Within DFT-r2SCAN, Sn-site As (next to 1 Si and 3 Sn) in monoclinic SnSi2 (space group #12) (dopant: As, 25%) is found to have a density of states within about 0.4 eV of the Fermi energy of 0.240 states/eV per atom. Within GFN1-xTB (tight binding), S-site F (next to 3 Mo) in trigonal TiMoS2Se2 (space group #156) (1 out of 8) (remark: doubtful: it relaxed to a cell whose proportions differ from the given one's by over 8%) is found to have a density of states within about 0.4 eV of the Fermi energy of 0.430 states/eV per atom. Within DFT-r2SCAN, Cd-site Pb in hexagonal LiCdC12 (space group #191) (1 out of 4) is found to have a density of states within about 0.4 eV of the Fermi energy of 0.202 states/eV per atom. Si-site Ga (site 3 of 5) in trigonal SnSi5C4Ge2 (space group #156) (dopant: Ga, 20%) was studied in PBE+D3(BJ), where its density of states within about 0.4 eV of the Fermi energy equals 0.112 states/eV per atom. Within GFN1-xTB (tight binding), C-site Al in tetragonal Ge5C (space group #119) (1 out of 5) is found to have a density of states within about 0.4 eV of the Fermi energy of 0.158 states/eV per atom. A neutral Ge interstitial in MgGeNSb (space group P3m1) (36-atom cell) was studied in DFT-PBEsol, where its density of states within about 0.4 eV of the Fermi energy equals 0.144 states/eV per atom. Within DFT (LDA), orthorhombic W2MoGeSi5 (space group #42) is found to have a density of states within about 0.4 eV of the Fermi energy of 0.144 states/eV per atom. Within rev-vdW-DF2, a neutral vanadium vacancy in orthorhombic VTa2NbC4 (space group #25) (supercell size: 32 atoms) is found to have a density of states within about 0.4 eV of the Fermi energy of 0.363 states/eV per atom. A neutral Nb-on-Si antisite in rhombohedral NbSiC2 (space group #160) (supercell size: 28 atoms) was studied in DFT-PBE, where its density of states within about 0.4 eV of the Fermi energy equals 0.401 states/eV per atom. C-site B in rhombohedral Zr2CN (space group #166) (1 out of 7) was studied in DFT-PBE, where its density of states within about 0.4 eV of the Fermi energy equals 0.251 states/eV per atom. Within DFT (LDA), trigonal HfZr2N3 (space group #164) is found to have a density of states within about 0.4 eV of the Fermi energy of 0.272 states/eV per atom. Within rSCAN, a neutral Li interstitial in Fe2O3 (space group R-3c) (40-atom cell) is found to have a density of states within about 0.4 eV of the Fermi energy of 0.684 states/eV per atom, a spin polarization near EF of -14.12 %, a net μ_spin per cell of 55.13 μB and a highest spin magnetic moment among all atomic sites of 3.471 μB. Within rev-vdW-DF2, a neutral Br-on-Pt antisite in PtPBr (space group P3m1) (27-atom cell) (remark: doubtful: the average over energy may be far from the value at the Fermi level itself, and can even change the other way) is found to have a density of states within about 0.4 eV of the Fermi energy of 0.182 states/eV per atom. K2Mg5Sn3 (space group I4/mmm) was studied in DFT-PBE, where its density of states within about 0.4 eV of the Fermi energy equals 0.256 states/eV per atom. Within DFT-PBEsol, orthorhombic SnPb2SiCGe3 (space group #38) is found to have a density of states within about 0.4 eV of the Fermi energy of 0.188 states/eV per atom and an excess enthalpy over a mechanical mixture of Amm2 SnSi3CGe3 and Amm2 SnPb3CGe3 of 11.26 meV per atom. Within DFT (LDA), orthorhombic LuYB8 (space group #26) is found to have a density of states within about 0.4 eV of the Fermi energy of 0.108 states/eV per atom. O-site N in tetragonal copper monoxide (space group #131) (dopant: N, 25%) was studied in DFT-PBE, where its density of states within about 0.4 eV of the Fermi energy equals 0.459 states/eV per atom. cubic Laves phase Be2Cu was studied in DFT-r2SCAN, where its density of states within about 0.4 eV of the Fermi energy equals 0.152 states/eV per atom. Within DFT-r2SCAN, Al substituting for Si (next to 4 C) in Si2CGe (space group P-4m2) (25% Al) is found to have a density of states within about 0.4 eV of the Fermi energy of 0.127 states/eV per atom. Within DFT-r2SCAN, tetragonal WSi2 (space group I4/mmm) (under +2% of biaxial strain in the (001) plane) is found to have a density of states within about 0.4 eV of the Fermi energy of 0.097 states/eV per atom. orthorhombic ordered Sn0.5Ge0.5 (space group #44) was studied in DFT-PBE (remark: doubtful), where its density of states within about 0.4 eV of the Fermi energy equals 0.149 states/eV per atom. Within DFT (LDA), monoclinic CoNi3Si8 (space group #12) is found to have a density of states within about 0.4 eV of the Fermi energy of 0.213 states/eV per atom. Ti-site Sc in orthorhombic WTiO4 (space group #44) (1 out of 4) was studied in optB88-vdW, where its density of states within about 0.4 eV of the Fermi energy equals 0.295 states/eV per atom. Al substituting for Si (site 3 of 5) in W3Mo2Si10 (space group C2/m) (10% Al) was studied in DFT-PBE, where its density of states within about 0.4 eV of the Fermi energy equals 0.208 states/eV per atom. I substituting for S (next to 3 Ta) in TaWS4 (space group P-6m2) (1 in 16) was studied in rev-vdW-DF2, where its density of states within about 0.4 eV of the Fermi energy equals 0.254 states/eV per atom. Within SCAN, TaAl3 (space group Cmmm) is found to have a density of states within about 0.4 eV of the Fermi energy of 0.451 states/eV per atom. Within GFN1-xTB (tight binding), a neutral Si vacancy (site 2 of 5) in monoclinic Si5C3 (space group #6) (supercell size: 32 atoms) is found to have a density of states within about 0.4 eV of the Fermi energy of 0.244 states/eV per atom. Within LAK, a neutral Ti vacancy in rhombohedral TiHfCN (space group #160) (supercell size: 28 atoms) is found to have a density of states within about 0.4 eV of the Fermi energy of 0.185 states/eV per atom. triclinic TaMoAs4 (space group #1) was studied in DFT (LDA), where its density of states within about 0.4 eV of the Fermi energy equals 0.408 states/eV per atom. Within DFT-PBEsol, hexagonal NaCuAs (space group #194) (remark: doubtful) is found to have a density of states within about 0.4 eV of the Fermi energy of 0.501 states/eV per atom. orthorhombic HfNb3O8 (space group #21) was studied in DFT-PBE (remark: doubtful), where its density of states within about 0.4 eV of the Fermi energy equals 0.702 states/eV per atom. Within LAK, trigonal GaAlNAs (space group #156) is found to have a density of states within about 0.4 eV of the Fermi energy of 0.090 states/eV per atom.